Calculated properties

r2SCAN gives rubidium lutetium chloride (Rb<sub>3</sub>LuCl<sub>6</sub>) (R-3, no. 148) a mean electron effective mass of 0.47 electron masses. r2SCAN predicts that Cd<sub>5</sub>MgSe<sub>3</sub>Te<sub>3</sub> (P3m1, no. 156) has a formation energy of -0.7 eV per atom. G0W0+BSE gives SrCaNCl (P6<sub>3</sub>mc, no. 186) a binding energy of the lowest direct exciton of 0.667 eV, an energy of the lowest bright exciton of 3.304 eV and a refractive index at 589 nm with excitons of 2.165. PET-OMAD-S (machine-learned potential) predicts that potassium hafnium nitride (KHf<sub>2</sub>N<sub>3</sub>) (P-3m1, no. 164) has a shear modulus (Hill average) of 79.15 GPa, a Young's modulus (Hill average) of 199.9 GPa, an elastic constant C11 of 325.7 GPa, an elastic constant C12 of 103.4 GPa, an elastic constant C13 of 43.16 GPa and an elastic constant C33 of 257.0 GPa. HSE06 predicts that sodium indium tin fluoride (NaInSnF<sub>6</sub>) (P312, no. 149) (-0.5% biaxial strain parallel to (0001)) has a strain normal to the (0001) plane of 0.605 %. rev-vdW-DF2 predicts that PbSb<sub>2</sub>S<sub>4</sub> (R-3m, no. 166) has a formation energy of -0.4 eV per atom. PBEsol predicts that cubic Laves phase SrPt<sub>2</sub> has a volume of 19 Å³ per atom. r2SCAN predicts that Ba3Sr2N2S2 (Cm) has a highest zone-centre vibration of the computed cell of 350.1 cm⁻¹ and an energy of mixing from Sr5N2S2 and Ba5N2S2 in the C2/m structure of 16.35 meV/atom. r2SCAN+D3(BJ) gives ordered ZnBr<sub>0.5</sub>Cl<sub>1.5</sub> (Fmm2, no. 42) a volume of 25 Å³ per atom. TASK predicts that chalcopyrite copper aluminum ditelluride (+1.5% biaxial strain parallel to (100)) has a calculated smallest direct gap of 2.310 eV. As measured, unstrained CuAlTe2 (chalcopyrite, I-42d) has a band gap of 2.06 eV (300 K). DD-RSH-CAM predicts that AlBN<sub>2</sub> (P-4m2, no. 115) (uniaxial strain ε = -3% along [100]) has a calculated band gap of 4.5 eV. PET-MAD-S 1.6 (machine-learned potential) gives intermetallic SrAg<sub>2</sub>Al<sub>3</sub> (P6/mmm, no. 191) a formation energy of -0.3 eV per atom. rVV10 gives Ag2Bi2O2SSe (P4mm) an elastic constant C13 of 52.07 GPa, an elastic constant C33 of 94.28 GPa, an elastic constant C44 of 16.05 GPa, a Poisson's ratio (Hill average) of 0.348, a longitudinal speed of sound in a polycrystal of 3.639 km/s and a transverse speed of sound in a polycrystal of 1.755 km/s. HSE06 predicts that NaNdSe2 (R-3m) has a net magnetic moment of 0.8 μB per atom. PBEsol predicts that intermetallic TaMo<sub>3</sub>Au<sub>2</sub> (Amm2, no. 38) has a formation energy of 0.1 eV per atom. DD-RSH-CAM gives LaSc2F3At6 (Cm) a calculated smallest direct gap of 2.728 eV.